| Formula | Symmetry | Theory | Remark | Net magnetic moment [μB per atom] |
|---|---|---|---|---|
| Gd₃YO₆ | R-3 | HSE06 | - | 0.00 |
| SmMgPt | P-62m | r2SCAN | 4f moments left out | 0.00 |